## VSi2 (space group P6222), P migration by the interstitial mechanism, on the way P takes a site of Si and pushes that atom out, in the fastest direction, along [001], under 1 bar of P2, as if the solution stayed dilute and no compound formed
r²SCAN+rVV10 + harmonic transition-state theory on rescaled r²SCAN geometries and vibrations results
remark: not checked against measurements; one saddle of the network is mostly a move of host atoms, with an assumed prefactor; a lower path may have been missed
log₁₀[Φ/(atoms m⁻¹ s⁻¹)] at 100 °C: -42.3
log₁₀[Φ/(atoms m⁻¹ s⁻¹)] at 400 °C: -15.6
log₁₀[Φ/(atoms m⁻¹ s⁻¹)] at 800 °C: -3.2

## 3C-SiC, C-O pair (C$_{\mathrm{Si}}$–O$_{\mathrm{C}}$), 3C polytype, q = +1, S = 1/2, near-C3v symmetry
r²SCAN on HSE06 geometries results
N↑ − N↓ summed over all C atoms: 0.57 electrons
N↑ − N↓ summed over all O atoms: 0.02 electrons
N↑ − N↓ summed over all Si atoms: 0.41 electrons

## gas-phase TS for protolytic formation of Hf(OH)$_{4}$ from Hf(OH)$_{3}$Cl and H$_{2}$O with release of HCl, S = 0 pathway
ωB97X-D3(BJ) results
interatomic distance R(Hf-Cl) of the cleaving bond: 2.99 angstrom
MBO of the breaking Hf–Cl bond: 0.27
interatomic distance R(H-O) of the cleaving bond: 1.44 angstrom
MBO of the breaking H–O bond: 0.20
d(Hf–O) of the forming bond: 2.05 angstrom
Mayer bond order of the incipient Hf···O bond: 0.75

## monoclinic ZrO$_{2}$, C-C pair (C$_{\mathrm{O}}$–C$_{\mathrm{O}}$), charge -1, spin 1/2, on the O site with 4 Zr at a mean 2.21 Å and the O site with 3 Zr at a mean 2.09 Å, about C1 symmetry, nucleus: Zr with 6 O at 2.08 to 2.29 Å and 1 C at 2.38 Å, 3.72 Å from the atom with the most spin
HSE results
remark: hardly checked against measurements for such a metal; this charge is never the stable one; much of the isotropic part may be the PAW potential's error; the isotropic part is numerically unsure by about 3 MHz; the orbital term is left out, and may be large; the isotropic part lacks core polarization
⁹¹Zr isotropic hyperfine coupling constant: 0.28 MHz

## hydroxylated α-Al$_{2}$O$_{3}$(0001), with 15.3 bridging OH per nm², reaction O-H* + Al2Cl6 → O-Al2Cl5* + HCl (first ligand exchange), slab area 1.37 nm² per cell
r²SCAN+rVV10 results
remark: other bonds change too
zero-point contribution to the reaction energy, with reactants and products each at infinite separation: -0.12 eV

## reactant complex of the gas-phase oxygen transfer Mo(EtCp)2 + N2O → MoO(EtCp)2 + N2, S = 1
ωB97X-D3(BJ) results
S − S(separated reactants) at 298 K and 1 bar: -128.3 J/(mol K)
Σq_Hirshfeld (atoms of reactant 1): -0.02 e
summed atomic spin populations Σρ_spin of the reactant 1 fragment: 1.99

## bare Cu2O(111), I atom (in H2ISi; bonded to Si, and to Cu of the surface) of reacted SiH2I2 (split into H2ISi (on Cu and O) and I (on Cu)), coverage 0.81 per nm²
HSE06 ΔSCF on r²SCAN+rVV10 geometries results
remark: its lab check passed, but had no case like this; another termination may be more stable; the surface is metastable, as it has a lower form; includes a rearrangement of the slab; other products may be lower
I 3d5/2 BE (vs. E$_{vac}$ of the adsorbate-free surface, one-point calibration to experiment): 625.84 eV

## amorphous ternary oxide containing gallium and zinc in a mole ratio of 1 to 1, O atom (neighbours Ga at 1.84 Å (which has 4 O), Ga at 1.85 Å (4 O), Zn at 1.93 Å (4 O); 3.76 Å from the defect) at an O vacancy (charge +2; the missing O was bonded to 2 Ga and 1 Zn; nearest metals Ga at 1.9 Å, Zn at 2.0 Å, Ga at 2.7 Å, Ga at 3.3 Å and Zn at 3.4 Å)
LAK ΔSCF on r²SCAN geometries results
remark: not checked against measurements; a learned potential made the glass; without the cell's charged background, about 0.2 eV higher per unit of positive charge
E$_{B}$(O 1s) − ⟨E$_{B}$(O 1s, defect-free film)⟩: 0.23 eV

## Si(100)-(2×1), with one F on each dimer atom, C atom (in C6H16NSi; bonded to H, N and 2 C; one of 2 alike) of reacted SiH3(NiPr2) (split into C6H16FNSi (with F from the slab, with no bond to the surface) and H (on Si)), coverage 0.85 per nm²
HSE06 ΔSCF on r²SCAN+rVV10 geometries results
remark: its lab check passed, but had no case like this; other products may be lower
C 1s BE (vs. E$_{vac}$ of the adsorbate-free surface, one-point calibration to experiment): 291.38 eV

## Ru(cymene)(chd) adsorbed on Ru(0001) precovered with 7.5 O per nm², 1.59 nm² cell, chd: 1,3-cyclohexadiene, cymene: p-cymene
r²SCAN+rVV10//rev-vdW-DF2 results
remark: the same calculation in rev-vdW-DF2 missed its lab check on clean surfaces; includes a transfer of charge that depends on the cell, and is probably overstated
adsorption energy, with more negative values meaning stronger binding: -1.52 eV

## amorphous 1:1:4 indium-gallium-zinc oxide, H atom (neighbours Zn at 1.67 Å (which has 3 O), Zn at 1.67 Å (3 O); nearest O at 2.64 and 2.73 Å) at an O vacancy holding two H (charge 0; as two H on metals; the missing O was bonded to 2 In and 2 Zn; nearest metals In at 2.0 Å, Zn at 2.1 Å, Zn at 2.2 Å, In at 2.9 Å and Ga at 3.1 Å)
HSE06 on r²SCAN geometries results
remark: such values missed their lab check, which had only other elements; a learned potential made the glass
²H quadrupole coupling constant C_Q: 0.074 MHz
η$_{Q}$: 0.30

## InAlP2 (space group P-4m2), Zr on Al's site, with the pure elements as reservoirs
rev-vdW-DF2 with HSE06 band edges results
remark: not checked against measurements
formation energy (E$_{F}$ = E$_{g}$/2): 0.75 eV
most stable charge state with the Fermi level at midgap: 1 e

## isolated slab with 6 metal-atom layers built from bulk antipolar Pbca Hf$_{0.5}$Zr$_{0.5}$O$_{2}$ in the (100) orientation, indexed with a = 10.0 Å, b = 5.2 Å, c = 5.1 Å, alternating Hf/Zr layers, coverage of 1 NH$_{3}$ per 27 Å² surface cell on each side
r²SCAN+rVV10 results
remark: not checked against measurements; sensitive to the arrangement of H
absolute value of the vacuum-level discontinuity across the film: 0.02 eV

## In$_{2}$O$_{3}$ (amorphous), O atom (bonded to 4 In; 3.86 Å from the defect) at interstitial H (charge -1; as a hydroxyl; nearest metals In at 2.3 Å, In at 2.6 Å, In at 2.7 Å, In at 2.9 Å and In at 3.0 Å)
HSE06 on r²SCAN geometries results
remark: such values missed their lab check; a learned potential made the glass; metals trap two of the electrons, and in HSE06 such forms are almost never as stable as charge +1; includes a lasting rearrangement of the glass
¹⁷O quadrupolar coupling constant C_Q: -1.98 MHz

## Ge$_{4}$SeS$_{3}$ (space group P$\bar{1}$, triclinic), Y-on-Ge substitution (Y$_{\mathrm{Ge}}$), ordered compound, not a random alloy, Wyckoff site 2i, 3 × S at d$_{avg}$ = 2.44 Å
HSE results
shortest Y–S bond length, q = +1: 2.71 angstrom
Y off-site displacement, q = +1: 0.45 angstrom

## reactant complex (RC) of NiCl2 + (CH3)2NNH2 → Ni(CH3N(CH3)NH)Cl + HCl, a gas-phase protolysis, triplet spin state
ωB97X-D3(BJ) results
scissile Ni–Cl bond distance: 2.19 angstrom
MBO(Ni–Cl) for the bond broken during the reaction: 0.83
scissile H–N bond distance: 1.01 angstrom
MBO(H–N) for the bond broken during the reaction: 0.96
d(Ni–N) for the bond formed by the reaction: 2.05 angstrom
nickel-nitrogen bond order from Mayer analysis for the bond that the reaction forms: 0.75